First-principles data

compound; space group; case; method; remark; result
dinickel silicide (Ni₂Si); Pnma; one B atom captured by the Si monovacancy, 9 Ni around B, vacancy creation plus B insertion, α-boron and elemental Si reservoirs; DFT (r2SCAN); not checked against measurements; solution energy without ZPE correction 1.27 eV
niobium metal (Nb); Im-3m; interstitial Ir (Irᵢ); RPBE on r2SCAN geometries; not checked against measurements; Ir defect formation energy (reference: elemental bulk Ir) 1.90 eV
metallic rhodium (Rh); Fm-3m; substitutional Be dopant (Be_Rh); PBEsol on r2SCAN geometries; not checked against measurements; Be defect formation energy (reference: elemental bulk Be) -0.32 eV
Ti2N; P42/mnm; He trapped at a vacancy of Ti, He next to 3 N, including the vacancy's formation, He taken from He gas, removed Ti referred to the pure element; PBEsol on rescaled r2SCAN geometries; not checked against measurements; "solution energy without ZPE correction 5.23 eV; dissolution energy with r2SCAN zero-point correction 5.32 eV"
Al₃Ni₂; P-3m1; interstitial C (Cᵢ), stablest configuration, C reservoir: diamond; r2SCAN+rVV10 on rescaled r2SCAN geometries; not checked against measurements; solution energy without ZPE correction 2.92 eV
Hf; P63/mmc; B trapped at a vacancy, B next to 6 Hf, including the vacancy's formation, B taken from B2H6 with release of H2; RPBE on rescaled r2SCAN geometries; "not checked against measurements; a site further from the vacancy may bind it more"; "solution energy without ZPE correction 1.84 eV; dissolution energy with r2SCAN zero-point correction 1.52 eV"
ditantalum carbide (Ta₂C); P-3m1; interstitial Ge (Geᵢ); PBEsol on r2SCAN geometries; "not checked against measurements; it pushes an atom of C off its site"; Ge defect formation energy (reference: elemental bulk Ge) 4.35 eV
Ni3Si; Pm-3m; interstitial Ar, most stable site, Ar taken from Ar gas; r2SCAN+rVV10 on rescaled r2SCAN geometries; "not checked against measurements; the lowest interstitial has a host atom off its site, which may take a high barrier to reach; in the undisturbed crystal it would dissolve less, bind to vacancies more strongly and perhaps move faster; the small cell strains the interstitial, raising its energy"; "solution energy without ZPE correction 11.86 eV; dissolution energy with r2SCAN zero-point correction 11.90 eV"
cobalt monoaluminide (CoAl); Pm-3m; one He atom captured by the Al monovacancy, He coordinated by 8 Co and 6 Al, vacancy formation energy included, He referenced to He gas and removed Al to elemental Al; RPBE on rescaled r2SCAN geometries; "not checked against measurements; run without spin, though r2SCAN would give the crystal moments"; "solution energy without ZPE correction 4.88 eV; dissolution energy with r2SCAN zero-point correction 4.97 eV"
Ir interstitial in amorphous SiOCN with an H content of 11%; -; q = -1, EF = Eg/2 above the VBM, average of the lowest-energy sites of all cells; r2SCAN+rVV10 on r2SCAN geometries; "not checked against measurements; the glass is a bond-switching model"; "solution energy with respect to elemental bulk Ir 2.93 eV; formation energy with μ_Ir set to the energy of an isolated Ir atom -4.65 eV"
an extra Ag atom in amorphous Al2O3; -; charge +2, Fermi level at mid-gap, mean over cells' lowest sites; r2SCAN+rVV10 on r2SCAN geometries; "not checked against measurements; a learned potential made the glass; the glass settled further in some cells"; "solution energy with respect to elemental bulk Ag 3.51 eV; formation energy with μ_Ag set to the energy of an isolated Ag atom 0.34 eV"
AlOs; Pm-3m; Ni dopant on an Os site (Ni_Os); optB86b-vdW on r2SCAN geometries; not checked against measurements; heat of solution of nickel (references: bulk Ni and bulk Os) -0.56 eV
niobium mononitride (NbN); P-6m2; one C atom captured by the Nb monovacancy, C coordinated by 1 N, host N off-site, including the vacancy formation energy, C supplied by CH₄ with H₂ given off, μ_Nb of elemental Nb; PBEsol on rescaled r2SCAN geometries; not checked against measurements; "solution energy without ZPE correction 7.92 eV; dissolution energy with r2SCAN zero-point correction 7.41 eV"
pentatitanium trisilicide (Ti₅Si₃); P6₃/mcm; one F atom captured by the Si monovacancy, F neighboring 3 Ti, incl. Si vacancy formation, μ_F from F₂(g), μ_Si from pure Si; PBEsol on rescaled r2SCAN geometries; not checked against measurements; "solution energy without ZPE correction 0.04 eV; dissolution energy with r2SCAN zero-point correction 0.06 eV"
iridium interstitial in amorphous ZrSiO₄; -; total cell charge 0, mean over cells of the lowest-energy site; PBEsol on r2SCAN geometries; "not checked against measurements; a learned potential made the glass"; "solution energy with respect to elemental bulk Ir 3.71 eV; formation energy with μ_Ir set to the energy of an isolated Ir atom -4.66 eV"
antimony interstitial in amorphous La₂O₃; -; q = +5, EF = Eg/2 above the VBM, average of the lowest-energy sites of all cells; DD-PBE0 on r2SCAN geometries; "not checked against measurements; a learned potential made the glass; charge or spin leaves the guest in some cells; an electronic state is unsure; the glass settled further in some cells; this method may prefer other sites"; formation energy with μ_Sb set to the energy of an isolated Sb atom -1.21 eV
Ta₄N₅; I4/m; Fe dopant on a N site (Fe_N), lowest-energy inequivalent site; PBEsol on r2SCAN geometries; not checked against measurements; solution energy of Fe relative to bulk Fe and N₂ 3.37 eV
ruthenium metal (Ru); P6₃/mmc; interstitial Ar (Arᵢ), most favorable site, Ar coordination: 4 Ru, reference state: Ar(g); r2SCAN+rVV10 on rescaled r2SCAN geometries; "not checked against measurements; the small cell strains the interstitial, raising its energy"; "solution energy without ZPE correction 14.06 eV; dissolution energy with r2SCAN zero-point correction 14.14 eV"
rhodium aluminide (RhAl); Pm-3m; Ti dopant on an Al site (Ti_Al), rich limits from the elemental reference phases or the onset of spontaneous vacancy formation, neglecting secondary compound phases; DFT (r2SCAN); not checked against measurements; "defect formation energy of dissolved Ti, Rh-rich chemical potentials, bulk Ti reference -1.65 eV; defect formation energy of dissolved Ti, Al-rich chemical potentials, bulk Ti reference 0.13 eV"
molybdenum monophosphide (MoP); P-6m2; Re dopant on a Mo site (Re_Mo), rich limits from the elemental reference phases or the onset of spontaneous vacancy formation, neglecting secondary compound phases; RPBE on r2SCAN geometries; not checked against measurements; "defect formation energy of dissolved Re, Mo-rich chemical potentials, bulk Re reference 0.86 eV; defect formation energy of dissolved Re, P-rich chemical potentials, bulk Re reference -0.40 eV"
cobalt metal (Co); Fm-3m; interstitial Br (Brᵢ), ferromagnetic, most stable site, Br next to 6 Co, host Co displaced off the lattice sites, Br taken from Br2 gas; RPBE; "not checked against measurements; the small cell strains the interstitial, raising its energy"; "solution energy without ZPE correction 6.11 eV; zero-point-corrected energy of solution ΔE_sol 6.14 eV"
niobium trialuminide (NbAl₃); I4/mmm; Ti dopant on a Nb site (Ti_Nb); optB86b-vdW on r2SCAN geometries; not checked against measurements; heat of solution of titanium (references: bulk Ti and bulk Nb) 0.12 eV
TiSi2; Cmcm; interstitial P, most stable site, P taken from P2 gas; r2SCAN+rVV10 on rescaled r2SCAN geometries; "not checked against measurements; the lowest interstitial has a host atom off its site, which may take a high barrier to reach; in the undisturbed crystal it would dissolve less, bind to vacancies more strongly and perhaps move faster"; "solution energy without ZPE correction 3.35 eV; dissolution energy with r2SCAN zero-point correction 3.38 eV"
TiRu; Pm-3m; Pd dopant on a Ru site (Pd_Ru); PBEsol on r2SCAN geometries; not checked against measurements; heat of solution of palladium (references: bulk Pd and bulk Ru) 0.71 eV
molybdenum interstitial in amorphous MgAl₂O₄; -; q = +4, EF = Eg/2 above the VBM, average of the lowest-energy sites of all cells; PBEsol on r2SCAN geometries; "not checked against measurements; a learned potential made the glass"; "solution energy with respect to elemental bulk Mo 3.38 eV; formation energy with μ_Mo set to the energy of an isolated Mo atom -3.74 eV"
AlTiN₂; I4₁/amd; interstitial Sb (Sbᵢ), alloy with an ordered atomic arrangement; DFT (r2SCAN); "not checked against measurements; it pushes an atom of N off its site"; Sb defect formation energy (reference: elemental bulk Sb) 14.63 eV
single extra Ir atom in B- and P-containing silicate glass (BPSG) with 3 B and 2 P per 14 Si; -; q = +3, EF = Eg/2 above the VBM, average of the lowest-energy sites of all cells; DD-PBE0 on r2SCAN geometries; "not checked against measurements; the glass is a bond-switching model"; formation energy with μ_Ir set to the energy of an isolated Ir atom 2.22 eV
chromium interstitial in amorphous InGaZnO₄; -; q = +3, EF = Eg/2 above the VBM, average of the lowest-energy sites of all cells; DD-PBE0 on r2SCAN geometries; "not checked against measurements; a learned potential made the glass"; formation energy with μ_Cr set to the energy of an isolated Cr atom -8.09 eV
molybdenum mononitride (MoN); Pnma; interstitial S (Sᵢ), minimum-energy configuration, S_N plus kicked-out N, S coordination 6 Mo + 7 N, off-lattice host N, μ_S from H₂S (reactant) and H₂ (product); DFT (r2SCAN); "not checked against measurements; the defect's cell may have distorted, which slightly raises its energy; the small cell strains the interstitial, raising its energy"; "solution energy without ZPE correction 4.26 eV; zero-point-corrected energy of solution ΔE_sol 4.21 eV"
Mo3Al; Pm-3n; interstitial C, most stable site, C next to 4 Mo and 2 Al, C taken from CH4 with release of H2; DFT (r2SCAN); not checked against measurements; "solution energy without ZPE correction 3.92 eV; zero-point-corrected energy of solution ΔE_sol 3.35 eV"
NbSi2; P6222; Ge on Si's site, rich limits set by the pure elements or spontaneous vacancies, ignoring other compounds; DFT (r2SCAN); not checked against measurements; "defect formation energy of dissolved Ge, Nb-rich chemical potentials, bulk Ge reference -0.39 eV; defect formation energy of dissolved Ge, Si-rich chemical potentials, bulk Ge reference 0.42 eV"
tantalum mononitride (TaN); P-6m2; Ga dopant on a Ta site (Ga_Ta); optB86b-vdW on r2SCAN geometries; not checked against measurements; heat of solution of gallium (references: bulk Ga and bulk Ta) 4.03 eV